Simulation summary

anti-Ruddlesden–Popper Ca4As2O in I4/mmm was studied in PBEsol (remark: without LO-TO splitting), where its maximum zone-center phonon frequency (no LO-TO splitting) equals 430 cm⁻¹. Within LDA, Cs4SnS4 in P-43m (remark: without LO-TO splitting) is found to have a maximum zone-center phonon frequency (no LO-TO splitting) of 331 cm⁻¹.